Formula & Space group & Functional & States at the Fermi level [per eV per atom] \\
\hline
Al1 Au1 Nb1 & P$\bar{6}$m2, #187 & r2SCAN & 0.64 \\
Ag2 Sc2 Zn15 & R$\bar{3}$m, #166 & r2SCAN & 0.36 \\
Al8 Mn4 Sm1 & I4/mmm, #139 & r2SCAN & 0.31 \\
Li2 O6 Pa1 W1 & P$\bar{1}$, #2 & r2SCAN & 0.054 \\
Ca3Rh2Ge2 & Pbcm & r2SCAN & 0.35 \\
AcMg4In2 & R-3m & r2SCAN & 0.34 \\
Sc5 Se4 Zn1 & I4/m, #87 & r2SCAN & 0.33 \\
Ba2 In1 Se5 Te1 & Cmc2$_{1}$, #36 & r2SCAN+rVV10 & 0.067 \\
Hf3 Pt5 & P4/mmm, #123 & r2SCAN & 0.38 \\
Sr3Pd20Ge6 & Fm-3m & r2SCAN & 0.36 \\
Ca2Mg3In & R-3m & r2SCAN & 0.59 \\
Al1 Pd3 Sc4 & P4/mmm, #123 & r2SCAN & 0.61 \\